H2S adsorbed on α-cristobalite SiO2(101) with 4.9 single silanols per nm² (coverage 0.61 per nm², intact) was studied in CCSD(T)-corrected RPA+rSE//r2SCAN+rVV10 (remark: this method missed its lab check), where its adsorption energy (negative if bound) equals -0.34 eV. HCl adsorbed on amorphous Si2N2O with 1.7 NH2, 3.4 OH and 3.4 NH per nm² (coverage 0.85 per nm², intact) was studied in HSE06-D3//r2SCAN+rVV10 (remark: not checked against measurements; one small patch, and a learned potential made the glass; the surface is metastable, as it has a lower form; at best metastable, as a reacted form is lower in r2SCAN+rVV10), where its adsorption energy (negative if bound) equals -0.61 eV.